Simulation summary

single Ir adatom on Ir(111) with 25% of the surface-layer atoms replaced by Zr | transition-state theory on PBEsol with r²SCAN+rVV10's prefactor (remark: not checked against measurements; functionals disagree on its spin; the added element's arrangement is assumed) | jump rate per path along the easiest diffusion direction at 25 °C 0.011 s⁻¹ | jump rate per path along the easiest diffusion direction at 100 °C 7.6 s⁻¹ | jump rate per path along the easiest diffusion direction at 250 °C 13000 s⁻¹ | jump rate per path along the easiest diffusion direction at 400 °C 840000 s⁻¹
β-Si3N4 (space group P63/m), vanadium (V, which isn't a vacancy) on Si's site, net spin 1 μB at charge 0 and 2 μB at charge -1 | DD-r²SCAN | generalised configuration coordinate offset ΔQ between the 0 and -1 charge states 1.02 amu^½ Å | largest atomic displacement between the 0 and -1 charge states 0.11 angstrom
C (space group Fd-3m), Cl at a substitutional site, charge -1, spin 1, about C2v symmetry, nucleus: Cl with 4 C at 1.73 to 2.08 Å, part of the defect, 2.08 Å from the atom with the most spin | PBEsol on HSE06 geometries | ³⁵Cl quadrupole coupling constant -50.3 MHz | ∫(ρ↑ − ρ↓) dV over the atom's Voronoi cell 0.362 electrons
tetragonal (P42/nmc) ZrO2 with Si on 6.25% of the cation sites, clamped to the polar phase's (001) plane at -1% biaxial strain, in its own lowest orientation, one quasi-random Zr30Si2O64 cell | r²SCAN+rVV10 (remark: not checked against measurements; the tetragonal cell is distorted, and is tetragonal only on average) | shortest axis of the pseudocubic unit cell 4.998 angstrom | bpc (apc ≤ bpc ≤ cpc) 5.083 angstrom | longest pseudocubic axis 5.253 angstrom
clean (110) surface of molybdenum, tricarbonyl(cycloheptatriene)molybdenum adsorbed on a full inhibitor layer of aniline (bound by aniline → C6H6N* + ½ H2; 2.6 per nm²), 1.54 nm² cell | transition-state theory on optB88-vdW//r²SCAN+rVV10 (remark: not checked against measurements; its electronic state is in doubt; with estimated vibrations) | Arrhenius Ea for molecular desorption at 250 °C 0.71 eV | log10 of the rate coefficient for molecular desorption in s⁻¹ at 150 °C 9.5 | log10 of the rate coefficient for molecular desorption in s⁻¹ at 250 °C 11.1 | log10 of the rate coefficient for molecular desorption in s⁻¹ at 350 °C 12.2
In2O3 (Ia-3) at a substitutional Sb doping level of 1.9×10²¹/cm³ (6.25% of In positions), periodic array of neutral dopants, site beside 6 O, at the undoped r2SCAN lattice, site symmetry -3 | DFT (r2SCAN) (remark: not checked against measurements) | mean bond distance between the antimony atom and its first neighbours 2.226 angstrom | Sb offset from the regular lattice position 0.00 angstrom | average nearest-neighbor distance of the replaced atom in the undoped crystal 2.183 angstrom
4H-SiC (space group P63mc), F on C's site next to interstitial F, in its lowest form at each charge | DFT (r2SCAN) (remark: not checked against measurements) | lowest eigenvalue of the elastic dipole tensor in charge state 0 (positive for lattice expansion) 14.6 eV | intermediate eigenvalue of the elastic dipole tensor in charge state 0 (positive for lattice expansion) 15.3 eV | P1 in the 0 charge state (elastic dipole principal values ordered P1 ≥ P2 ≥ P3, positive for dilatation of the crystal) 21.3 eV
the Al vacancy on Al/Cu-terminated θ-CuAl2(101), top atoms shifted to the lowest form found in the cut's own cell | RPBE (remark: not checked against measurements; its lowest form is Al vacancy plus Al on Cu's site plus Cu on Al's site; this form of the face wouldn't be stable in equilibrium) | effective formation energy at 300 °C relative to the stoichiometric bulk crystal 0.01 eV
Sn(OH)2⁺ + F + 2e⁻ channel in electron ionization of gaseous SnF(OH)2 | B2GP-PLYP-D3(BJ)//ωB97X-D3(BJ) (remark: not checked against measurements) | thermodynamic threshold (T = 0 K) 12.29 eV
wurtzite AlN with Mg on 6.25% of the cation sites and compensating vacancies on 2.08% of the N sites, stress-free, one quasi-random Al45Mg3N47 cell | DFT (r2SCAN) | open-circuit LA velocity along c, vL^D 10.77 km/s
amorphous AlOF, reaction Al* + 3 F* + 2 SiH4(g) → Al vacancy + AlH2F(g) + 2 SiH3F(g) at a top Al atom (originally bonded to 4 F and 2 O), in a rebuilt form of the surface, 1.39 nm² cell | RPBE//r²SCAN+rVV10 (remark: r2SCAN+rVV10 missed its lab check on which materials etch; one site of one small amorphous model) | ΔE_overall per atom removed 4.18 eV
half-Heusler HfRuSb, r2SCAN structure | HSE06 + Boltzmann transport with a constant mean free path (remark: the same calculation in r2SCAN missed its lab check) | ordinary RH at 295 K (low-field limit, negative if electron-like) 2.12 ×10⁻¹⁰ m³/C
(111) face of Si with one Si–H bond per top-layer atom, ordered monolayer of the alkyne C12H5F17 (Si-H* + R-C≡CH → Si-CH=CHR*, R = 1H,1H,2H,2H-perfluorodecyl), 2.23 molecules per nm², 2 per cell | optB88-vdW on rev-vdW-DF2 geometries (remark: this kind of calculation missed its lab check; such changes were mostly too negative) | work function shift relative to the uncoated surface, from the vacuum potential step in the absence of band bending -0.23 eV
amorphous InGaZnO4 with an areal OH density of 6.9 groups/nm², reaction O-Sn(iPr)(NMe2)2* + H2O → O-Sn(iPr)(NMe2)(OH)* + HNMe2 (co-reactant's ligand exchange; following O-H* + Sn(iPr)(NMe2)3 → O-Sn(iPr)(NMe2)2* + HNMe2; the grafted Sn is bonded to two O of the surface), 1.16 nm² cell | HSE06-D3(BJ)//r²SCAN+rVV10 (remark: r2SCAN+rVV10 missed its lab check on barriers; one patch of a glass that a learned potential made) | barrier height referenced to the adsorbed state 0.86 eV | apparent barrier referenced to separated reactants 0.00 eV | barrier for the back reaction of the adsorbed products 0.50 eV
O vacancy plus 2 Cl near the a-SiO2/a-InGaZnO4 heterointerface, model 2, 0.5 Å into the amorphous InGaZnO4 from interface 1 | DFT (r2SCAN) (remark: one site in one model; includes a wider rearrangement of the stack; a lower structure may be missing; not checked against measurements) | energy required to remove 2 Cl as free atoms, with EF at the VBM of amorphous InGaZnO4 3.52 eV | total binding energy with respect to 2 isolated Cl atoms (positive = stable), Fermi level at the middle of the a-InGaZnO4 band gap 5.03 eV | −ΔE for the capture of 2 free Cl atoms, EF at the CBM of a-InGaZnO4 6.54 eV
a shorted capacitor of polar (Pca21) Hf0.5Zr0.5O2 (001) between Mo(110) electrodes, 8 cation planes thick, ordered alloy, bcc Mo strained to fit the film, abrupt single-domain model, polarization counted from cubic fluorite, polarized from bottom to top, with one O vacancy between cation planes 3 and 4 from the bottom, on a site that is fourfold in the bulk, one per 79 Å², neutral cell, planes counted from the interface that the polarization points away from | r²SCAN+rVV10 (remark: not checked against measurements) | shift of the local bands in cation layer 7 caused by the defect, measured from the Fermi energy 0.01 eV | shift of the local bands in cation layer 8 caused by the defect, measured from the Fermi energy 0.01 eV
a-Ta2O5 slab with 4.7 surface OH per nm², reaction O-H* + Ru(EtCp)2 → O-Ru(EtCp)* + EtCpH (Ru(EtCp)2 = bis(ethylcyclopentadienyl)ruthenium) at a full inhibitor layer of trimethoxy(propyl)silane (bound by Si(nPr)(OMe)3 + H* → SiC5H13O2* + CH4O; 1.6 per nm²), less one molecule per cell,, 1.27 nm² cell, gas at 10 Pa | transition-state theory on ωB97M-V//r²SCAN+rVV10 (remark: not checked against measurements; from a constrained structure, not a true saddle; one patch of a glass that a learned potential made; the product can fall back, so it assumes a further step that takes 1 s; the slab has a lower form; with estimated vibrations) | log10(r_net / s⁻¹) per site at 150 °C, competing reactions neglected -12.0 | log10(r_net / s⁻¹) per site at 250 °C, competing reactions neglected -10.6 | log10(r_net / s⁻¹) per site at 350 °C, competing reactions neglected -8.2
cubic InP (space group F-43m), Ga dopant on a P site, net spin 1 μB at charge -1 and 0 μB at charge -2 | HISS (remark: such values missed their lab check) | energy released on relaxing charge state -1 from the equilibrium geometry of charge state -2 to its own 0.28 eV | Huang–Rhys factor on the q = -1 potential energy surface, starting from the q = -2 structure 17 | effective vibrational energy ħΩ of the charge -1 state along the -1/-2 configuration coordinate 15 meV | energy released on relaxing charge state -2 from the equilibrium geometry of charge state -1 to its own 0.32 eV | Huang–Rhys factor on the q = -2 potential energy surface, starting from the q = -1 structure 17 | effective vibrational energy ħΩ of the charge -2 state along the -1/-2 configuration coordinate 18 meV
gaseous SH(OMe), name: hydrido(methoxo)sulfur | binary-encounter-Bethe (BEB) theory on Hartree-Fock orbitals with an ωB97M-V threshold (remark: not checked against measurements) | total electron impact ionisation cross-section at 70 eV 7.94 Å² | total electron impact ionisation cross-section at 100 eV 7.79 Å² | total electron impact ionisation cross-section at 200 eV 6.24 Å² | total electron impact ionisation cross-section at 500 eV 3.68 Å² | total electron impact ionisation cross-section at 1000 eV 2.24 Å²
reaction cyclo[CH(SiI3)CHCHCHCH]* → cyclo[CH(SiI2)CHCHCHCH]* + I* on Si-terminated hexagonal MoSi2(10-11) | harmonic transition-state theory on optB88-vdW//rev-vdW-DF2 (remark: the same calculation in rev-vdW-DF2 missed its lab check on barriers; the surface itself rearranges) | log₁₀(k_−1/s⁻¹), reverse step, per site with θ = 1 for each reacting adsorbate, T = 300 °C -0.6
first transition state in the aqueous cleavage of the B-O bond of B(OH)2-OSi(OH)3 (a cluster model of borosilicate glass) by acetic acid, 3 further explicit waters, etchant at 1 mol/L, associative path; at this point: B-O forms and H transfer | B3LYP-D4/C-PCM | internuclear distance of the scissile B–O bond to the leaving group 1.440 angstrom | modulus of the imaginary frequency ωi 656 cm⁻¹ | incipient B–O bond length 1.657 angstrom | forming bond–leaving group bond angle 106 degrees
SiO2 on Si(001), Si dangling bond (backed by three Si, a centre of the Pb family) near the interface, 0.9 Å into the Si from interface 1, total charge +1, reaction: Si-H + H in a bond of the channel → bare Si + H2 | HISS (remark: one path at one site in one model; the H2 is bound to the site; may include a change elsewhere in the stack; the same calculation in HSE06 missed its lab check) | initial-state energy EIS referenced to an isolated neutral DB, H2(g) and a hole at the silicon valence band edge -0.96 eV | transition-state energy relative to the isolated neutral dangling bond, gas-phase H2 and a hole at the Si valence-band maximum 0.60 eV | relative energy of the final state (zero = isolated neutral dangling bond + H2 gas + hole at EV of Si) 0.00 eV
amorphous Ga-Zn oxide (Ga:Zn = 1:5), Zn atom (bonded to 4 O; 3.48 Å from the defect) at interstitial H (charge +1; as a hydroxyl; nearest metals Zn at 2.4 Å, Zn at 2.4 Å, Zn at 2.6 Å, Zn at 2.8 Å and Zn at 2.8 Å) | DFT (r2SCAN) (remark: such values missed their lab check; a learned potential made the glass; includes a lasting rearrangement of the glass) | electric quadrupole interaction constant C_Q(⁶⁷Zn) 23.6 MHz | asymmetry ηQ of the quadrupole coupling tensor 0.22
gaseous AlF3(NCMe), name: (acetonitrile)trifluoroaluminium | ωB97M-V//ωB97X-D3(BJ) | C 2p contribution to the orbital occupied by the extra electron at the optimized anion geometry 37 % | N 2p contribution to the orbital occupied by the extra electron at the optimized anion geometry 36 % | C 2s contribution to the orbital occupied by the extra electron at the optimized anion geometry 12 % | H 1s contribution to the orbital occupied by the extra electron at the optimized anion geometry 5 % | excess-electron MO fraction outside the free atoms' occupied AO shells (optimized anion) 7 % | RMS orbital radius of the additional electron in the relaxed negative ion 1.7 angstrom